First-principles data

Q: What does optB88-vdW give for the neutral selenium vacancy (site 1 of 4) in NbMoS2Se2 [P3m1] (36-atom supercell)?
A: The density of states within about 0.4 eV of the Fermi level is 0.455 states/eV per atom.

Task: estimate the rSCAN result for a (100)-oriented slab of ordered Hf0.5Zr0.5Si (~11 Å thick, indexed on the ordered crystal's axes).
Answer: work function 3.72 eV

Task: estimate the PBEsol result for Y5In3O12 [P1] (remark: doubtful).
Answer: hole mass (harmonic mean over directions) 3.438 m_e

Task: estimate the r²SCAN result for the (111) surface of NiSi2 [Fm-3m] (18.7 Å film).
Answer: density of states within about 0.2 eV of the Fermi level 0.281 states/eV per atom